Computed values

1. BiReO4 (Cmcm): r2SCAN elastic tensor component C44 34.3 GPa, elastic tensor component C55 82.5 GPa, elastic tensor component C66 60.8 GPa
2. Mn₂TiF₈ (manganese titanium fluoride) (C2/m): r2SCAN+U elastic tensor component C11 171 GPa, elastic tensor component C12 27.5 GPa, elastic tensor component C13 64.6 GPa, elastic tensor component C22 167 GPa, elastic tensor component C23 44.7 GPa, elastic tensor component C33 116 GPa
3. La₈Sn₃Sb₃ (lanthanum tin antimonide) (C2): r2SCAN+rVV10 elastic tensor component C44 24.0 GPa, elastic tensor component C55 36.1 GPa, elastic tensor component C66 23.7 GPa, elastic tensor component C15 1.1 GPa, elastic tensor component C25 0.8 GPa, elastic tensor component C35 1.1 GPa
4. C₁₆H₂₀Gd₂O₂₀S₂ (P1̄): r2SCAN+rVV10 elastic tensor component C45 2.3 GPa, elastic tensor component C46 1.6 GPa, elastic tensor component C56 0.4 GPa
5. Rb2CuAuS2 (C2/m): r2SCAN+rVV10 elastic tensor component C11 49.5 GPa, elastic tensor component C12 14.0 GPa, elastic tensor component C13 18.8 GPa, elastic tensor component C22 20.8 GPa, elastic tensor component C23 8.2 GPa, elastic tensor component C33 58.5 GPa
6. ordered MnSb₀.₅As₀.₅ (P6̄m2): r2SCAN elastic tensor component C11 106 GPa, elastic tensor component C12 48.9 GPa, elastic tensor component C13 36.4 GPa, elastic tensor component C33 74.4 GPa, elastic tensor component C44 46.4 GPa
7. FeCo₅Ge₃ (iron cobalt germanide) (P6₃/mcm): r2SCAN elastic tensor component C11 311 GPa, elastic tensor component C12 168 GPa, elastic tensor component C13 107 GPa, elastic tensor component C33 315 GPa, elastic tensor component C44 32.8 GPa
8. intermetallic Sc₆Ni₅Rh (Cmmm): r2SCAN elastic tensor component C11 189 GPa, elastic tensor component C12 84.5 GPa, elastic tensor component C13 91.6 GPa, elastic tensor component C22 189 GPa, elastic tensor component C23 91.3 GPa, elastic tensor component C33 180 GPa
9. BaMn₂Ti₂O₇ (barium manganese titanium oxide) (Imm2): r2SCAN+U elastic tensor component C11 228 GPa, elastic tensor component C12 118 GPa, elastic tensor component C13 74.4 GPa, elastic tensor component C22 164 GPa, elastic tensor component C23 94.8 GPa, elastic tensor component C33 97.8 GPa
10. intermetallic CoZn₃ (I4/mmm): r2SCAN elastic tensor component C11 171 GPa, elastic tensor component C12 86.0 GPa, elastic tensor component C13 115 GPa, elastic tensor component C33 171 GPa, elastic tensor component C44 94.4 GPa, elastic tensor component C66 73.2 GPa
11. NiCu2Au (I4/mmm): r2SCAN elastic tensor component C11 212 GPa, elastic tensor component C12 157 GPa, elastic tensor component C13 160 GPa, elastic tensor component C33 211 GPa, elastic tensor component C44 75.9 GPa, elastic tensor component C66 86.3 GPa
12. intermetallic Y₄Rh₂Zn₅ (P2/m): r2SCAN elastic tensor component C46 -0.2 GPa
13. MgSn(SO₄)₂ (C2/m): r2SCAN elastic tensor component C11 79.9 GPa, elastic tensor component C12 43.5 GPa, elastic tensor component C13 29.1 GPa, elastic tensor component C22 158 GPa, elastic tensor component C23 56.7 GPa, elastic tensor component C33 103 GPa
14. Sc2Zr4In3 (C2/m): r2SCAN elastic tensor component C11 139 GPa, elastic tensor component C12 46.1 GPa, elastic tensor component C13 51.9 GPa, elastic tensor component C22 123 GPa, elastic tensor component C23 91.6 GPa, elastic tensor component C33 128 GPa
15. intermetallic SrAg₁₁Zn (C2/m): r2SCAN elastic tensor component C46 0.2 GPa
16. TiNiSi-type MnNiGe: r2SCAN elastic tensor component C11 168 GPa, elastic tensor component C12 96.1 GPa, elastic tensor component C13 86.3 GPa, elastic tensor component C22 146 GPa, elastic tensor component C23 84.6 GPa, elastic tensor component C33 242 GPa
17. intermetallic Sc₃Fe (Cmcm): r2SCAN elastic tensor component C11 110 GPa, elastic tensor component C12 47.3 GPa, elastic tensor component C13 35.4 GPa, elastic tensor component C22 90.7 GPa, elastic tensor component C23 34.6 GPa, elastic tensor component C33 116 GPa
18. intermetallic Mg₂Ir₃Sn (Cmmm): r2SCAN elastic tensor component C11 323 GPa, elastic tensor component C12 86.2 GPa, elastic tensor component C13 130 GPa, elastic tensor component C22 317 GPa, elastic tensor component C23 131 GPa, elastic tensor component C33 285 GPa
19. CrPSe₃S (C2/m): r2SCAN+rVV10 elastic tensor component C46 -0.7 GPa
20. intermetallic YMgPt₄ (F4̄3m): r2SCAN elastic tensor component C11 248 GPa, elastic tensor component C12 142 GPa, elastic tensor component C44 81.0 GPa
21. intermetallic Ca₂MgAu₃Ga₄ (P4̄m2): r2SCAN elastic tensor component C11 83.0 GPa, elastic tensor component C12 64.8 GPa, elastic tensor component C13 69.2 GPa, elastic tensor component C33 113 GPa, elastic tensor component C44 31.2 GPa, elastic tensor component C66 31.8 GPa
22. Ca₇Ge₃N₂ (Cmmm): r2SCAN elastic tensor component C11 122 GPa, elastic tensor component C12 25.5 GPa, elastic tensor component C13 25.8 GPa, elastic tensor component C22 85.8 GPa, elastic tensor component C23 25.8 GPa, elastic tensor component C33 125 GPa
23. tetragonal TlInTe2 (I4/mcm): r2SCAN+rVV10 elastic tensor component C11 41.0 GPa, elastic tensor component C12 17.7 GPa, elastic tensor component C13 16.1 GPa, elastic tensor component C33 65.3 GPa, elastic tensor component C44 16.4 GPa, elastic tensor component C66 15.2 GPa
24. Pd₂OF₂ (I4₁/amd): r2SCAN elastic tensor component C11 102 GPa, elastic tensor component C12 18.2 GPa, elastic tensor component C13 38.1 GPa, elastic tensor component C33 82.7 GPa, elastic tensor component C44 6.3 GPa, elastic tensor component C66 2.1 GPa